Calculations on Zr₃S₂Te₂Se₂ [P1] (P1-type order, 40% pairs of dissimilar atoms) with r2SCAN+D3(BJ) yield an energy relative to the P1 ordering with 67% unlike pairs of 0.979 meV per atom. Calculations on AgCuGa₂Te₃Se [Pc] with r2SCAN0 (remark: doubtful: it includes the strain energy of another functional's geometry) yield an energy relative to the P1 ordering with 67% unlike pairs of 37.68 meV per atom. With GGA-PBEsol, we obtain for Zn5Te2SSe2 [P1] (P1 order with 50% unlike pairs) an energy relative to the P1 ordering with 67% unlike pairs of 1.459 meV per atom. Calculations on In₅As₂P₂Sb [P1] (P1-type order, 56% pairs of dissimilar atoms) with GFN1-xTB (tight binding) yield an energy relative to the P1 ordering with 67% unlike pairs of 3.015 meV per atom. Calculations on CuAgAl₂S₃Te [Cm] with GGA-PBEsol yield an energy relative to the P1 ordering with 67% unlike pairs of 12.92 meV per atom.